Q: What does r2SCAN+rVV10 give for As2 In1 Te1 (210) [P4/mmm] (remark: perhaps lowered by a distortion)?
A: The specific surface energy is 0.17 J m-2.

Q: What does r2SCAN+rVV10 give for Cd1 Hg2 S2 Se1 (010) [Cmc21] (remark: perhaps lowered by a distortion)?
A: The specific surface energy is 0.35 J m-2.